Computed values

r²SCAN+SOC predicts that monoclinic CoSb2 (P21/c, monoclinic) (geometry optimized at the r²SCAN level, axis convention b < a < c) (remark: its Fermi surface is small, so slight doping could change this greatly) has a mean Fermi velocity of 2.87 ×10⁵ m/s.